First-principles data

the reaction HCOOH* → HCOO* + H* on Ir(111) precovered with 7.8 CO per nm², 1.03 nm² cell by optB88-vdW//rev-vdW-DF2 (remark: the same calculation in rev-vdW-DF2 missed its lab check on clean surfaces' barriers; the layer rearranges into a higher form than its reference, and a lower one may exist) → transition-state energy relative to the adsorbed reactant 0.46 eV, transition-state energy relative to the separately adsorbed products 0.98 eV, change in transition-state energy from the clean surface, with both energies relative to the gas 0.28 eV
cleavage of bromine from surface-bound SiBr₃CH₃, with SiBr₂CH₃ and Br both staying adsorbed, on Mo₅Si₃(110) terminated by silicon by RPBE//rev-vdW-DF2 (remark: an adsorbed state has a lower form, perhaps behind a barrier; DFT didn't follow the whole path; the reactant is unbound in this method, so this means little) → transition-state energy relative to the adsorbed reactant 0.83 eV
loss of SiH₃ from adsorbed SiH₃CH₃, giving CH₃* and SiH₃*, on Si-terminated NiSi₂(111) already carrying 1.7 PF₃ per nm², 1.15 nm² cell by RPBE//rev-vdW-DF2 (remark: the reactant is unbound in this method, so this means little) → transition-state energy relative to the adsorbed reactant 1.89 eV
the reaction SiCl4* → SiCl3* + Cl* on Ru/Si-terminated CsCl-type RuSi(110) precovered with 3.1 PF3 per nm², 0.97 nm² cell by optB88-vdW//rev-vdW-DF2 (remark: the same calculation in rev-vdW-DF2 missed its lab check on clean surfaces' barriers; DFT didn't follow the whole path) → transition-state energy relative to the adsorbed reactant 1.02 eV, TS energy vs. gas-phase reactant 0.42 eV
surface step SiH₃CH₃* → CH₃* + SiH₃* on Si-terminated C54-TiSi₂(111) with a preadsorbed Si coverage of 8.8 nm⁻², 1.36 nm² cell by rev-vdW-DF2 (remark: this method missed its lab check on clean surfaces' barriers) → transition-state energy relative to the adsorbed reactant 1.61 eV, transition-state energy relative to the separately adsorbed products 2.21 eV, TS energy vs. gas-phase reactant 1.31 eV
reaction Hf(CH3O)(MeCp)2N* → Hf(MeCp)2N* + CH3O* on Hf/N-terminated HfN(100) by RPBE//rev-vdW-DF2 → transition-state energy relative to the adsorbed reactant 0.91 eV
F–H bond cleavage in adsorbed HF, leaving F* and H*, on Ni₂Al₃(10-11) with Al termination by optB88-vdW//rev-vdW-DF2 (remark: the same calculation in rev-vdW-DF2 missed its lab check) → transition-state energy relative to the adsorbed reactant 0.06 eV, TS energy vs. gas-phase reactant -0.32 eV
cleavage of oxygen from surface-bound CH₃C(CH)O, with CH₃CCH and O both staying adsorbed, on NiAl(100) terminated by aluminum by RPBE//rev-vdW-DF2 (remark: the surface itself rearranges) → transition-state energy relative to the adsorbed reactant 0.75 eV
loss of one Cl from adsorbed SiClOC(CH₃)(CHC(CH₃)(O)) to adsorbed SiOC(CH₃)(CHC(CH₃)(O)) plus adsorbed Cl on Sc/Si-terminated ScSi(010) in the c < a < b setting by rev-vdW-DF2 (remark: this method missed its lab check) → transition-state energy relative to the adsorbed reactant 0.05 eV
AlCl* → Al* + Cl* bond scission on Al/Rh-terminated RhAl (110) pre-covered with 8.9 O nm⁻², 1.01 nm² cell by optB88-vdW//rev-vdW-DF2 (remark: the same calculation in rev-vdW-DF2 missed its lab check on clean surfaces' barriers; the surface itself rearranges; the layer rearranges into a higher form than its reference, and a lower one may exist; the saddle has no imaginary mode on a rigid slab; may include a further rebuilding of the surface) → transition-state energy relative to the adsorbed reactant 1.50 eV
CH₃C(a) → CH₂C(a) + H(a) on RuAl(110)-Al/Ru by RPBE//rev-vdW-DF2 → transition-state energy relative to the adsorbed reactant 0.75 eV
the reaction SiH3N(CH3)2* → N(CH3)2* + SiH3* on Co/Si-terminated CoSi(100) precovered with 4.3 PF3 per nm², 1.17 nm² cell by RPBE//rev-vdW-DF2 (remark: an adsorbed state may be short-lived; only an estimate, as no saddle converged) → transition-state energy relative to the adsorbed reactant 3.16 eV
Al(CH₃)₃Cl(ads) → Al(CH₃)₃(ads) + Cl(ads) on Al-terminated D023-ZrAl₃(110) by RPBE//rev-vdW-DF2 → transition-state energy relative to the adsorbed reactant 0.60 eV
reaction (CH3)2NNH2* → N(CH3)2* + NH2* on Ru(0001) precovered with 1.3 cod per nm², 1.59 nm² cell, cod: 1,5-cyclooctadiene by r2SCAN+rVV10//rev-vdW-DF2 (remark: the same calculation in rev-vdW-DF2 missed its lab check on clean surfaces' barriers) → transition-state energy relative to the adsorbed reactant 0.38 eV
bond scission of adsorbed CH₃C that gives CH₂C* and H* on rhodium (100) by optB88-vdW//rev-vdW-DF2 (remark: the same calculation in rev-vdW-DF2 missed its lab check) → transition-state energy relative to the adsorbed reactant 0.75 eV
AlH(CH₃)₂I(ads) → AlH(CH₃)₂(ads) + I(ads) on Al/Cu-terminated η2-CuAl(001) in the b < c < a axis setting by RPBE//rev-vdW-DF2 → transition-state energy relative to the adsorbed reactant 0.47 eV
cyclo[CH₂CH₂CH₂CH₂CHCH]* → cyclo[CH₂CH₂CH₂CHCHCH]* + H* on Si/Ti-terminated Ti₅Si₃(0001) by r2SCAN+rVV10//rev-vdW-DF2 (remark: the same calculation in rev-vdW-DF2 missed its lab check; run without spin, with rev-vdW-DF2's change with spin added; the program warned about an electronic state) → transition-state energy relative to the adsorbed reactant 0.64 eV, TS energy vs. gas-phase reactant -1.34 eV
reaction Si₂H₆* → 2 SiH₃* on Si-terminated TaSi₂(10-12) precovered with 15.7 F per nm², 1.53 nm² cell by rev-vdW-DF2 (remark: this method missed its lab check on clean surfaces' barriers; the surface itself rearranges; the layer rearranges into a lower form than its reference; it may split as it lands; the layer has a lower arrangement that the search missed; the barrier may be too high, as the path starts above the reactants' lowest state; counts from the reactant's rearranged layer; the top may be too high, as its layer is in a higher form than the reactant's; the search may have missed a lower arrangement of the layer; may include a further rebuilding of the surface; a lower path, on which other bonds change too, may exist) → transition-state energy relative to the adsorbed reactant 1.70 eV
adsorbed HI splitting into H* and I* on the Al/Co-terminated CoAl (110) facet precovered with 3.3 I per nm², 0.91 nm² cell by optB88-vdW//rev-vdW-DF2 (remark: the same calculation in rev-vdW-DF2 missed its lab check on clean surfaces' barriers; the saddle is mainly another motion than the bond's breaking) → transition-state energy relative to the adsorbed reactant 0.02 eV, transition-state energy relative to the separately adsorbed products 2.41 eV
the reaction MoH2Cp2* → MoH2(Cp)* + (Cp)* on Mo(110) precovered with 6.8 O per nm², 1.75 nm² cell by r2SCAN+rVV10//rev-vdW-DF2 (remark: the same calculation in rev-vdW-DF2 missed its lab check on clean surfaces' barriers; an adsorbate's ring lies on the surface, and has nearly left its metal) → transition-state energy relative to the adsorbed reactant 0.34 eV
the reaction CHCHNH* → CHCHN* + H* on Co/Si-terminated CoSi2(110) by r2SCAN+rVV10//rev-vdW-DF2 (remark: the same calculation in rev-vdW-DF2 missed its lab check) → transition-state energy relative to the adsorbed reactant 1.48 eV
loss of C₂H₅ from adsorbed Al(C₂H₅)₃, giving Al(C₂H₅)₂* and C₂H₅*, on Al-terminated Al₃Ti(110) already carrying 2.9 CH₃CH(CH₃)O per nm², 1.4 nm² cell by RPBE//rev-vdW-DF2 (remark: an adsorbed state may be short-lived; the layer rearranges into a lower form than its reference; the reactant is unbound in this method, so this means little) → transition-state energy relative to the adsorbed reactant 0.59 eV
reaction SiH3CH3* → CH3* + SiH3* on Ni-terminated δ-Ni2Si(100) (axes b < a < c) precovered with 13.4 Si per nm², 1.05 nm² cell by r2SCAN+rVV10//rev-vdW-DF2 (remark: the same calculation in rev-vdW-DF2 missed its lab check on clean surfaces' barriers; the surface itself rearranges) → transition-state energy relative to the adsorbed reactant 1.30 eV, transition-state energy relative to the separately adsorbed products 3.15 eV, TS energy vs. gas-phase reactant 0.91 eV
bond scission of adsorbed OOH that gives O₂* and H* on platinum (111) by RPBE//rev-vdW-DF2 → transition-state energy relative to the adsorbed reactant 0.59 eV
the reaction RhCl(CO)2* → RhCl(CO)* + CO* on Si-terminated MnP-type RhSi(011) (axes b < a < c) precovered with 7.6 I per nm², 1.58 nm² cell by optB88-vdW//rev-vdW-DF2 (remark: the same calculation in rev-vdW-DF2 missed its lab check on clean surfaces' barriers; the layer rearranges into a higher form than its reference, and a lower one may exist) → transition-state energy relative to the adsorbed reactant 1.37 eV, TS energy vs. gas-phase reactant -0.07 eV
surface reaction SiI₂CH₃* → SiICH₃* + I* over ZrSi₂(021), Si-terminated, axes c < a < b by r2SCAN+rVV10//rev-vdW-DF2 (remark: the same calculation in rev-vdW-DF2 missed its lab check) → transition-state energy relative to the adsorbed reactant 0.37 eV
W(CH₃)₂(CH)* → W(CH₃)(CH)* + CH₃* on W(110) by rev-vdW-DF2 (remark: this method missed its lab check; an earlier saddle may be higher) → transition-state energy relative to the adsorbed reactant 0.53 eV
elementary step BH₂N(C(CH₃)(NCH₃))(CH₃)* → BHN(C(CH₃)(NCH₃))(CH₃)* + H* on the (111) surface of nickel by RPBE//rev-vdW-DF2 (remark: a lower, chelated state may have been missed) → transition-state energy relative to the adsorbed reactant 0.00 eV
elementary step cyclo[CH₂CH₂CH₂CH₂CH₂CH₂CH₂CH]* → cyclo[CH₂CH₂CH₂CH₂CH₂CH₂CHCH]* + H* on the Al/Cu-terminated θ-CuAl₂(101) surface by r2SCAN+rVV10//rev-vdW-DF2 (remark: the same calculation in rev-vdW-DF2 missed its lab check) → transition-state energy relative to the adsorbed reactant 1.18 eV